- RhAl (space group Pm-3m), Zr-on-Rh substitution (ZrRh): DFT (r2SCAN) (remark: not checked against measurements; may not be converged with the cell's size) solution energy (against bulk Zr and bulk Rh) 3.44 eV
- second intermediate in the aqueous cleavage of the Si-H bond of SiF3-H by F⁻ with NH4⁺, 3 further explicit waters, etchant at 1 mol/L, its parts already together, associative path; at this point: adduct: ωB97M-V/SMD//B3LYP-D4 Si-H Wiberg bond order (bond to the leaving group) 0.78, intrinsic atomic orbital charge on the central Si 1.75 e, intrinsic atomic orbital charge on the leaving H -0.31 e, Si-O Wiberg bond order (new bond) 0.35
- bare TaN(100) in the cubic structure following oxygen adsorption, 20.8 × 10¹⁴ cm⁻² O added, removal of one surface atom as TaO2(g), 0.77 nm² cell: rev-vdW-DF2//r2SCAN+rVV10 (remark: not checked against measurements; a rebuilt layer, which a real surface needn't reach; an upper bound; r2SCAN+rVV10's magnetism here may be an artefact; the slab may be too thin; the starting surface has a lower form) removal energy (at the easiest site found, with any ligands taken from the surface) 8.84 eV
- 3C-SiC (space group F-43m), Ag-on-Si substitution (AgSi), 3C polytype, charge -1, spin 1, about C3v symmetry, nucleus: C with 4 Si at 1.87 to 1.89 Å, 2.91 Å from the atom with the most spin, mean of 3 alike: r2SCAN on HSE06 geometries (remark: in a test radical the isotropic part was over 25% off the all-electron value) isotropic ¹³C hyperfine coupling a 4.09 MHz, axial ¹³C hyperfine coupling b (A∥ = a + 2b) 1.36 MHz
- gaseous HfCp(NMe2), name: (cyclopentadienyl)(dimethylamido)hafnium: G0W0@ωB97X-D3(BJ)//ωB97X-D3(BJ) (remark: not checked against measurements; spin-contaminated) binding energy of occupied level 1 (counted from the highest, with levels of like energy grouped) 5.9 eV, binding energy of occupied level 2 (counted from the highest, with levels of like energy grouped) 8.1 eV, binding energy of occupied level 3 (counted from the highest, with levels of like energy grouped) 9.2 eV, binding energy of occupied level 4 (counted from the highest, with levels of like energy grouped) 10.9 eV, binding energy of occupied level 5 (counted from the highest, with levels of like energy grouped) 12.8 eV, binding energy of occupied level 6 (counted from the highest, with levels of like energy grouped) 13.2 eV
- a-InGaZnO (In:Ga:Zn = 2:1:2), O atom (of a hydroxyl; neighbours Zn at 2.00 Å (which has 4 O), Zn at 2.05 Å (4 O), Zn at 2.06 Å (4 O); H at 0.980 Å; 0.98 Å from the defect) at interstitial H (charge -1; as a hydroxyl; nearest metals Zn at 2.3 Å, Zn at 2.4 Å, In at 2.4 Å, Zn at 2.5 Å and Ga at 3.3 Å): DFT (r2SCAN) (remark: such values missed their lab check; a learned potential made the glass; it may ionize in a larger cell; metals trap two of the electrons, and in HSE06 such forms are almost never as stable as charge +1) quadrupole coupling C_Q of ¹⁷O -5.30 MHz, field-gradient asymmetry η 0.29
- Al(CH3CH(CH2)CH3)3 adsorbed on Al/Ni-terminated NiAl(110) precovered with 6.1 Cl per nm², 1.64 nm² cell: optB88-vdW//rev-vdW-DF2 (remark: the same calculation in rev-vdW-DF2 missed its lab check on clean surfaces; the layer rearranges into a higher form than its reference, and a lower one may exist; an adsorbed state may be short-lived; it may split as it lands; the search may have missed a lower arrangement of the layer) adsorption energy (negative if bound) -1.31 eV
- m-HfO2(-111) fluorinated to 18.3 F per nm², reaction Hf(PEt3)2* + 4 F* → Hf vacancy + HfF4(PEt3)2(g) at a top Hf atom (originally bonded to 6 F; already out on the surface, 6.3 Å from its lattice site), in a rebuilt form of the surface, 1.31 nm² cell: HSE06-D3(BJ)//r2SCAN+rVV10 (remark: not checked against measurements; crowded by its periodic images; the surface has many rebuilt forms, and lower ones may exist; the surface is metastable, as it has a lower form) desorption energy of the etch product 4.35 eV
- hydrogen loss from adsorbed Ti(CH3) (Ti(CH3)* → Ti(CH2)* + H*) on the Si/Ti-terminated C54-TiSi2(131) slab with bulk axes a < b < c: rev-vdW-DF2 C-H distance in the transition state (breaking bond) 1.79 Å, magnitude of the transition state's imaginary frequency (rigid slab) 225 cm-1, net Bader charge on the adsorbate in the transition state -0.02 e, zero-point correction to the forward barrier -0.14 eV
- GaAl7N8 (space group Cm), Pt at an interstitial site (Pt_i), an ordered alloy: DD-RSH-CAM (remark: a lower state may be missing; not converged with the cell's size; spin-orbit coupling matters here, and is left out; less sure for a partly filled d or f shell; a charge may not be stable; this method missed its lab check) transition level above valence band (0/-1) 5.28 eV, transition level below conduction band (0/-1) 0.71 eV
- near-interfacial V_O center in the SiO2 (amorphous)/β-Ga2O3(-201) stack, 1.7 Å into the β-Ga2O3 from interface 2, at a site bonded to 3 Ga: DFT (r2SCAN) (remark: one site in one model; a metastable level in HSE06; a nearby site is lower; a lower state of another sort isn't counted; includes a wider rearrangement of the stack; not converged with the cell's size; the same calculation in HSE06 missed its lab check) transition level above valence band of β-Ga2O3 (+2/+1) 2.06 eV
- thermal ALD of copper on Cu(111) from Cu(hexafluoroacetylacetonate)(1,5-cyclooctadiene) with O2 as co-reactant, doses: 10 Pa for 2 s then 100 Pa for 10 s, with 5 s purges, cod: 1,5-cyclooctadiene, hfac: hexafluoroacetylacetonate: a mean-field microkinetic model on RPBE//rev-vdW-DF2 (worse than guessing on published processes) (remark: this model missed its lab check; the growth of metal is probably false, as such processes give oxides; the precursor already loosens a ligand as it lands; the model has no sink for the precursor's carbon, so any that stays limits growth; saturation is unsure, as dense layers rebuild the surface; no growth of Cu; that may be false, as this functional puts deposition too far uphill) net Cu growth per cycle (400 °C) 0.00 atoms/nm²
- Si-O bond-breaking step in the wet etch of Si(CH3)2(OH)-OSi(OH)3 (cluster model of an organosilicate low-k dielectric) by aqueous HF2⁻ with NH4⁺, 3 further explicit waters, etchant at 1 mol/L, its parts already together, associative path: ωB97M-V/C-PCM//B3LYP-D4 (remark: this method missed its lab check) Gibbs energy barrier at 25 °C (largest rise from the reactants or any minimum reached first) 71.0 kJ/mol, log10 of the Eyring rate per bond in s⁻¹ (25 °C, 1 mol/L of preassociated etchant) 0.3
- β-Si3N4(0001) terminated with 6.0 NH2 and 6.0 NH groups per nm², reaction N-SiH2(NEt2)* + NH2 → N-SiH2(NH2)* + NEt2 (ligand's substitution by a radical; following N-H* + SiH2(NEt2)2 → N-SiH2(NEt2)* + HNEt2; the grafted Si is bonded to one NH of the surface), 1.50 nm² cell: transition-state theory on r2SCAN+rVV10 (remark: not checked against measurements) log10 of the rate constant of crossing the barrier in s⁻¹ (from the start of the path, 300 °C) 9.1, log10 of the rate constant of crossing the barrier in s⁻¹ (from the start of the path, 400 °C) 9.4
- gas-phase reaction MoH2Cp2 + SiH(OSiH3)3 → MoH(Si(OSiH3)3)Cp2 + H2, second reactant: a molecular model of a hydride; surface modeled: silica: transition-state theory with Eckart tunneling on ωB97M-V//ωB97X-D3(BJ) (remark: not checked against measurements) log10 of the reaction probability per collision (100 °C, high-pressure limit) -30.1, log10 of the reaction probability per collision (200 °C, high-pressure limit) -24.9, log10 of the reaction probability per collision (300 °C, high-pressure limit) -21.4, log10 of the reaction probability per collision (400 °C, high-pressure limit) -18.9
- hydrogenated amorphous carbon with 36 atomic percent hydrogen (simulated as C96H54), reaction C-C + HBr → C-Br + H-C of one molecule with one C-C bond, at one 1.57 Å bond picked as typical, with the attacked C bonded to 1 H and 3 C, and the leaving C to 4 C at angles of 98°, 104° and 121° to the bond: transition-state theory on r2SCAN+rVV10 (remark: not checked against measurements; the glass is a bond-switching model; may be several orders of magnitude too high; the highest of 2 saddles; rough, as the saddle's unstable mode wasn't resolved; the product is barely a minimum; no tunnelling or back reaction) log10 of the rate constant in s⁻¹ (once the molecule is beside the bond, 25 °C) -35.7, log10 of the rate per bond in s⁻¹ (in equilibrium with the gas at 1 bar, 25 °C) -67.8
- the aqueous cleavage of the Si-O bond of Si(C2H5)(CH3)2-OSiH3 (a cluster model of a silylated oxide or low-k film) by HF2⁻, 3 further explicit waters, etchant at 1 mol/L, associative path: B3LYP-D4/C-PCM (remark: this method missed its lab check) Gibbs energy rise at 25 °C (between the two points that set ωB97M-V's barrier) 100.7 kJ/mol
- non-crystalline HfO2 carrying 6.7 OH per nm² of surface, C atom (in a molecule with no bond to the surface; bonded to H and 2 C; one of 2 alike) of intact adsorbed thiophene, coverage 0.84 per nm²: PBEsol ΔSCF on r2SCAN+rVV10 geometries (remark: not checked against measurements; one small patch, and a learned potential made the glass) core-level C 1s binding-energy shift (relative to C bonded to H and 2 C in gaseous thiophene) -1.09 eV
- zinc-blende InP, C-C pair (CP–CP), charge +1, spin 1/2, about Cs symmetry: r2SCAN on HSE06 geometries (remark: this charge is never the stable one) net spin on all the C atoms 0.00 electrons, net spin on all the In atoms 0.58 electrons, net spin on all the P atoms 0.42 electrons
- amorphous In-Ga-Zn oxide (In:Ga:Zn = 5:1:3), O atom (neighbours Zn at 1.95 Å (which has 4 O), In at 2.10 Å (5 O), In at 2.20 Å (5 O), In at 2.37 Å (6 O); 1.8 Å from the defect) at an O vacancy (charge +2; the missing O was bonded to 2 In and 2 Zn; nearest metals Zn at 1.8 Å, Zn at 2.0 Å, In at 2.4 Å, In at 2.4 Å and Ga at 3.1 Å): LAK with a full core hole on r2SCAN geometries (remark: such values missed their lab check; a learned potential made the glass; includes a lasting rearrangement of the glass) shift of the onset of the O K-edge absorption (relative to the same atom without the defect) 0.17 eV, shift of the centroid of the O K-edge absorption (relative to the same atom without the defect) 0.04 eV
- WSi2 (space group I4/mmm), S bound to the W vacancy, S next to 5 Si, including the vacancy's formation, S taken from S2 gas, removed W referred to the pure element: r2SCAN+rVV10 on rescaled r2SCAN geometries (remark: not checked against measurements; vacancy energies converge slowly with the cell's size in this crystal) solution energy (without zero-point energy) 4.54 eV, solution energy (with zero-point energy from r2SCAN) 4.57 eV
- a-In-Zn-O (cation ratio In:Zn = 5:1), Zn atom (bonded to 5 O at 2.00 to 2.20 Å), defect-free, quenched sample 4: DFT (r2SCAN) (remark: such values missed their lab check; a learned potential made the glass) quadrupole coupling C_Q of ⁶⁷Zn -18.1 MHz, field-gradient asymmetry η 0.82
- a-Ga-Zn-O (cation ratio Ga:Zn = 5:1), Ga atom (with a share of the trapped electrons; neighbours O at 1.90, 1.93 and 1.94 Å; nearest metal Ga at 2.63 Å; 1.68 Å from the defect) at an O vacancy (charge 0; the missing O was bonded to 3 Ga; nearest metals Ga at 1.6 Å, Ga at 1.7 Å, Ga at 2.3 Å, Ga at 3.2 Å and Ga at 3.3 Å): r2SCAN ΔSCF (remark: not checked against measurements; a learned potential made the glass; includes a lasting rearrangement of the glass) core-level Ga 2p binding-energy shift (relative to its element's mean in the defect-free film) -0.30 eV
- clean (111) surface of iridium, band of the C-C stretch of CH bonded to two C and Ru (the lower in wavenumber of 2 such; one mode per cell) at the reacting site after the step RuCp2 → Ru(C5H5)* + C5H5*, 1.0 nm² cell: DFT (PBEsol) (remark: such values missed their lab check in r2SCAN+rVV10; the product may have lower forms) harmonic wavenumber 1116 cm-1